Calculated properties

When SrSnNb2O6 in R3m (4 GPa) is calculated with r2SCAN, the average volume per atom is 13.8 A^3/atom.

We ran PET-OMAD-S (machine-learned potential) on Nb4Ga3 in P6/mmm (-0.5% uniaxial strain along [1-100]) and found that its average volume per atom is 16.1 A^3/atom.